Computed values

HfO2 [Pca21], N on O's site next to Zr on Hf's site, charge 0, spin 1/2, on the O site with 3 Hf at a mean 2.10 Å, about C1 symmetry, nucleus: Zr with 6 O at 2.04 to 2.24 Å and 1 N at 2.19 Å, part of the defect, 2.19 Å from the atom with the most spin | PBEsol on HSE06 geometries (remark: the electron may be partly the host's own; the sign means little, as η is near 1) | quadrupole coupling eQVzz/h of ⁹¹Zr: -28.4 MHz
monoclinic ZrO2 [P21/c], La on Zr's site next to a vacancy of O, charge -2, spin 1/2, on the O site with 3 Zr at a mean 2.09 Å, about C1 symmetry, nucleus: Zr with 6 O at 2.05 to 2.35 Å, 3.31 Å from the atom with the most spin | hybrid DFT (HSE06) (remark: not checked against measurements; the sign means little, as η is near 1) | quadrupole coupling eQVzz/h of ⁹¹Zr: 30.9 MHz | field-gradient asymmetry η: 0.91
HZO [Pc, monoclinic], La_Zr-La_Zr complex, polar orthorhombic phase, Hf and Zr in alternate (001) planes, charge -1, spin 1/2, about C1 symmetry, nucleus: Zr with 7 O at 2.02 to 2.28 Å, 2.12 Å from the atom with the most spin | r²SCAN on HSE06 geometries (remark: this charge is never the stable one) | quadrupole coupling eQVzz/h of ⁹¹Zr: 39.5 MHz | net spin on the atom (in its Voronoi cell): -0.012 electrons
zircon (ZrSiO₄), N_O-La_Zr complex, charge +1, spin 1/2, about C1 symmetry, nucleus: Zr with 8 O at 2.08 to 2.33 Å, 4.25 Å from the atom with the most spin | PBEsol on HSE06 geometries (remark: a lower, rearranged state exists) | quadrupole coupling eQVzz/h of ⁹¹Zr: -30.6 MHz | net spin on the atom (in its Voronoi cell): 0.007 electrons
hexagonal lanthanum(III) oxide [P3̄m1, trigonal], V_O-Zr_La complex, charge 0, spin 1/2, on the O site with 4 La at a mean 2.39 Å, about Cs symmetry, nucleus: Zr with 4 O at 2.06 to 2.24 Å, part of the defect and with the most spin | r²SCAN on HSE06 geometries (remark: not checked against measurements; this charge is never the stable one) | quadrupole coupling eQVzz/h of ⁹¹Zr: -79.6 MHz